IrPt (P4/mmm) was studied in r2SCAN (remark: doubtful: it includes the strain energy of another functional's geometry), where its energy of mixing from Pt and Ir in the Fm-3m structure equals 117.3 meV/atom.